Compound & Space group & Case & Method & Mean Si–O distance (defect Si to 2 O neighbours) [angstrom] \\
\hline
ordered Hf₀.₅Zr₀.₅O₂ & Pc, no. 7 & oxygen monovacancy next to silicon substituting for hafnium, polar orthorhombic phase, Hf and Zr in alternate (001) planes, charge -1, at a 3-fold site of O, C1 symmetry & HSE06 at r2SCAN's lattice & 1.723 \\